Simulation summary

## the reaction CH3CH2OH* → CH3CHOH* + H* on Mo(110) precovered with 3.6 PF3 per nm², 1.12 nm² cell
harmonic transition-state theory on rev-vdW-DF2 results
remark: this method missed its lab check on clean surfaces' barriers; any barrier to entering the layer is left out
log10 of the reactive sticking coefficient at 300 °C, neglecting site blocking by the layer: -0.1

## Nb2N (space group P-31m), Cr migration by the vacancy mechanism, on Nb's site, paired with a vacancy of Nb
optB86b-vdW on r²SCAN geometries results
remark: not checked against measurements; activation energies built on it missed their lab check
barrier to migration parallel to the (001) plane: 2.96 eV
upper bound on the migration barrier for three-dimensional diffusion: 3.20 eV
maximum saddle-point energy of the dopant-moving jumps, with the lowest dopant–vacancy pair as zero: 2.96 eV

## NbB2 (space group P6/mmm), Ge migration by the vacancy mechanism, on Nb's site, paired with a vacancy of Nb
DFT-r2SCAN results
Bader charge of Ge in the lowest-energy configuration: 0.67 e
μ(Ge) in the lowest-energy state: 0 μ_B
relaxation volume in the lowest-energy state: -1.3 Å3
shortest Ge–B interatomic distance in the most stable configuration: 2.19 Å

## α-cristobalite SiO2(101) with 4.9 single silanols per nm², band of the Si-O stretch of OH bonded to Si (mixed with the motion of the slab's own bonds; the higher in wavenumber of 2 such; 2 modes per cell) at the reacting site before the step O-HfCl3* + MeNH2 → O-HfCl2(NHMe)* + HCl (earlier: HfCl4 binds at O-H and loses Cl as HCl), 1.6 nm² cell
DFT-PBEsol results
mean bond length ⟨r⟩ of the stretching bonds: 1.623 Å

## the reaction SiH2I2* → SiH2I* + I* on Si-terminated Mo3Si(110) precovered with 3.0 CO per nm², 1.35 nm² cell
optB88-vdW//rev-vdW-DF2 results
remark: the same calculation in rev-vdW-DF2 missed its lab check on clean surfaces' barriers; it may split as it lands
ETS − EIS, with the adsorbed reactant as initial state: 0.18 eV

## cubic SrTiO3 (Pm-3m) with a 3.7% Ta fraction on the Ti sublattice (6.2×10²⁰ cm⁻³), periodic charge-neutral doping, pristine r2SCAN lattice constants, SOC not included
LAK on r²SCAN geometries results
remark: not checked against measurements; forms that distort the whole host were lower
EF relative to the CB edge (undoped host, equal number of excess electrons, jellium countercharge): 0.109 eV

## amorphous In-Ga-Zn oxide (In:Ga:Zn = 1:3:6), In atom (bonded to 5 O; 3.14 Å from the defect) at an O vacancy holding two H (charge +2; as one H on metal and a hydroxyl; the missing O was bonded to 3 In and 1 Zn; nearest metals In at 2.2 Å, In at 2.4 Å, Zn at 2.5 Å, In at 3.1 Å and In at 3.2 Å)
HSE06 on r²SCAN geometries results
remark: such values missed their lab check, which had only other elements; a learned potential made the glass
nuclear quadrupole interaction constant C_Q(¹¹⁵In): -198 MHz

## thermal ALD W on W(110), pulse sequence WCl5 → O2 → CH3OH, doses: 10 Pa for 2 s then 100 Pa for 10 s then 100 Pa for 10 s, with 5 s purges
a mean-field microkinetic model on RPBE//rev-vdW-DF2 (worse than guessing on published processes) results
remark: this model missed its lab check; saturation is unsure, as dense layers rebuild the surface; no growth of W, with solid WO3 favoured; that may be false, as this functional puts deposition too far uphill
net growth per cycle (GPC) of W at 100 °C: 0.00 atoms/nm²
net growth per cycle (GPC) of W at 200 °C: 0.00 atoms/nm²
net growth per cycle (GPC) of W at 300 °C: 0.00 atoms/nm²

## rearranged form of amorphous Si3N4 with NH2 and NH, then modified (added HF: 5.2 per nm²), recoil ejection of SiF(NH2)2 from the surface, kick along the outward normal to the group SiF(NH2)2 as a whole, which has 1 Si-N bond to the surface and whose Si lies 1.87 Å below the highest atom, 1.16 nm² cell at 0 K, one trajectory after a recoil of 11.61 eV
r²SCAN molecular dynamics results
remark: a learned potential made the glass
force on SiF(NH2)2 at 10.3 fs (positive back toward the surface): 4.15 eV/Å
force on SiF(NH2)2 at 20.78 fs (positive back toward the surface): 4.50 eV/Å
force on SiF(NH2)2 at 32.55 fs (positive back toward the surface): 4.10 eV/Å
force on SiF(NH2)2 at 47.55 fs (positive back toward the surface): 3.75 eV/Å
force on SiF(NH2)2 at 65.55 fs (positive back toward the surface): 2.68 eV/Å
force on SiF(NH2)2 at 91.05 fs (positive back toward the surface): 1.06 eV/Å

## hydroxylated monoclinic HfO2(-111), with 2.3 terminal OH and 2.3 bridging OH per nm², Zn atom (in HOZn; bonded to O, and to 2 O of the surface) of the adsorbed product of the step O-ZnEt* + H2O → O-Zn(OH)* + C2H6 (earlier: ZnEt2 binds at O-H and loses Et as C2H6), coverage 0.76 per nm²
PBEsol ΔSCF on r²SCAN+rVV10 geometries results
remark: not checked against measurements; the product may have lower forms
Zn 2p3/2 core-level shift vs. Zn bonded to 2 C in gas-phase diethylzinc: -0.97 eV

## cleavage of SiHCl3* into SiHCl2* and Cl* on CsCl-structured RuSi(110) with Ru/Si termination and 12.3 preadsorbed O per nm², surface cell area 0.97 nm²
rev-vdW-DF2 results
remark: this method missed its lab check on clean surfaces' barriers; the surface itself rearranges; the layer rearranges into a lower form than its reference; the layer has a lower arrangement that the search missed; the barrier may be too high, as the path starts above the reactants' lowest state; counts from the reactant's rearranged layer; the top may be too high, as its layer is in a higher form than the reactant's; the search may have missed a lower arrangement of the layer; may include a further rebuilding of the surface
ETS − EIS, with the adsorbed reactant as initial state: 3.03 eV

## α-Al2O3 (space group R-3c), Ga on Al's site next to interstitial Cu, charge 0, spin 1/2, about C3 symmetry, nucleus: Al with 6 O at 1.85 to 2.00 Å, 2.79 Å from the atom with the most spin, mean of 3 alike
DFT-HSE06 results
remark: this charge is never the stable one
²⁷Al quadrupolar coupling constant: -3.91 MHz
η_EFG: 0.54
net unpaired spin inside the atomic Voronoi polyhedron: -0.001 electrons
PAW-sphere p spin population of the atom: -0.001 electrons